CaPbTe2(0001) (No. 166) by DFT-r2SCAN → surface energy σ 0.38 J/m^2
HgCd4Se5 (R3m), (11-20) surface by r2SCAN+rVV10 → valence band maximum below the vacuum level 5.82 eV
AgPd3S4 (No. 84) by Boltzmann equation in r2SCAN+rVV10 (remark: without scattering by electrons; metallic, and in good metals electrons carry most of the heat; the lattice part leaves out scattering by electrons, so may be too high) → lattice thermal conductivity anisotropy ratio κ_max/κ_min at room temperature (BTE, r2SCAN) 1.06, lattice contribution to the thermal conductivity along the least conducting axis at room temperature, calculated by solving the BTE with the r²SCAN functional 10.33 W/(m·K), average κ_lat (r2SCAN+vdW, 300 K) 10.74 W/(m·K)
YZr3N4 (No. 65), spin-orbit: if heavy by DFT-r2SCAN → phonon-limited resistivity at room temperature along the most conductive direction (r2SCAN, with any spin-orbit correction) 17.21 μΩ cm, resistivity anisotropy ρ_max/ρ_min (r2SCAN, with any spin-orbit correction) 1.05, ρ_ph(77 K) from Ziman's formula (r2SCAN, with any SOC correction) 1.54 μΩ cm, phonon-limited TCR at room temperature (r2SCAN, including any SOC correction) 0.434 % per K, electron Drude lifetime τ_D at room temperature from r2SCAN, with spin–orbit correction if any 6.0 fs, ω_p (r2SCAN + SOC correction, if any) 6.81 eV
La3MnFeS7 (No. 173) by DFT-r2SCAN → heat of formation -1.89 eV/atom
PtB(01-12) (No. 166) by r2SCAN+D4 → surface energy σ 1.77 J/m^2
Cd2Sn2As3P (C2), (100) surface by DFT-r2SCAN (remark: may be polar) → surface energy σ 0.78 J/m^2
Cu2ZnSiTe3S (No. 8) by DFT-r2SCAN → r2SCAN Boltzmann-transport lattice thermal conductivity κ_l along the best-conducting direction at room temperature 6.40 W/(m·K)
YCuIn2 (No. 139) by DFT-PBEsol → volumetric mass density 7.65 g/cc, energy above the convex hull of competing phases 16 meV per atom, DOS(E_F) 0.30 per eV per atom
Sc5Rh (C2/m), gap: HSE06 by Meep, on PBEsol → mask's best-focus shift between two pitches 13.5 nm, dense L/S contrast of the mask 93.0 %
LaEuAlO4 (No. 107) by DFT-r2SCAN → G 90 GPa, Young's modulus of elasticity 230 GPa
Ba3SnN (No. 123) by DFT-HSE06 → cell volume per atom 33.9 A^3/atom